Computed values

| Crystal | System | Functional | Remark | Average length of the bonds undergoing the stretching vibration [Å] |
|---|---|---|---|---|
| (101̄0) surface of AlN with one NH₂ group bonded to each outermost aluminum and one hydrogen atom to each outermost nitrogen | band of the C-H stretch of CH3 bonded to N (the 3rd highest in wavenumber of 3 such; one mode per cell) at the reacting site after the step N-H* + Hf(NMe2)4 → N-Hf(NMe2)3* + HNMe2, computational cell 0.9 nm² in area | r2SCAN+rVV10 | the product may have lower forms | 1.108 |